Calculated properties

According to GAM, a neutral Sn vacancy in MgSc2Pd4Sn [R-3m] (32-atom cell, from the pure elements) (remark: doubtful: it includes the strain energy of another functional's geometry) has an E_form of 3.25 eV.
According to r2SCAN, a neutral vacant Ti site (site 1 of 2) in titanium zirconium carbide (Ti4Zr2C5) [R-3m] (33-atom supercell, referenced to the pure elements) has an E_form of 4.05 eV.
At the WC level, a neutral Cu interstitial in PdAu3Cu2In3 [P-62m] (27-atom cell, from the pure elements) (remark: doubtful: it includes the strain energy of another functional's geometry) shows an E_form of 0.31 eV.
At the PET-OMat-S (machine-learned potential) level, a neutral vacant Ir site (site 1 of 2) in intermetallic Ir3Rh5 [Pmm2] (32-atom simulation cell, Rh-rich chemical potentials) shows an E_form of 1.80 eV.
At the SCAN+rVV10 level, a neutral vacant vanadium site in PdV2S2Se4 [C2/m] (27-atom supercell, referenced to the pure elements) (remark: doubtful: it includes the strain energy of another functional's geometry) shows an E_form of 4.37 eV.
At the SevenNet-0 (machine-learned potential) level, neutral interstitial O in uranium oxide (UO2) [Fm-3m] (24-atom simulation cell, O-rich chemical potentials) shows an E_form of -1.21 eV.
According to PBEsol, a neutral Pd-on-Ni antisite defect (site 1 of 3) in intermetallic Hf2PdNi3Al2 [P-4m2] (32-atom supercell, referenced to the pure elements) has an E_form of -0.16 eV.
According to PET-OMAD-S (machine-learned potential), a neutral Cd vacancy (site 1 of 4) in Cd4SnS4Se [R3m] (30-atom cell, from the pure elements) has an E_form of 1.04 eV.
According to PBEsol+D3(BJ), a neutral Zn-on-Cd antisite (site 2 of 2) in CdZnS2 [Pmm2] (24-atom cell, from the pure elements) (remark: doubtful: it includes the strain energy of another functional's geometry) has an E_form of -0.08 eV.
At the BEEF-vdW level, a neutral vacant O site (site 7 of 8) in magnesium zinc oxide (Mg7ZnO8) [Cm] (32-atom supercell, referenced to the pure elements) shows an E_form of 6.40 eV.
According to PET-MAD-S 1.6 (machine-learned potential), a neutral N vacancy in Ca2PtAuN [P4/mmm] (30-atom cell, from the pure elements) has an E_form of 0.83 eV.
According to PBEsol, a neutral vacant O site (site 2 of 2) in sodium cobalt nickel oxide (NaCoNi2O6) [C2/m] (30-atom supercell, referenced to the pure elements) has an E_form of 2.19 eV.